Calculated properties

We ran r²SCAN+rVV10 on SnGeSe2 (P2_1/m, No. 11) and found that its energy relative to the P21/c ordering is 10.66 meV atom⁻¹.
When Hf2IrPdSi2 (P2_1/m, No. 11) is calculated with hybrid DFT (HSE06) (remark: doubtful: it includes the strain energy of another functional's geometry), the energy relative to the P21/c ordering is 12.15 meV atom⁻¹.
When WAlO4 (Pmmm, No. 47) is calculated with PET-MAD-S 1.6 (machine-learned potential), the energy relative to the P21/c ordering is 111.7 meV atom⁻¹.
When CaMgO4 (P-1, No. 2) (P-1 order with 58% unlike pairs) is calculated with TM (remark: doubtful: it includes the strain energy of another functional's geometry), the energy relative to the P21/c ordering is 16.25 meV atom⁻¹.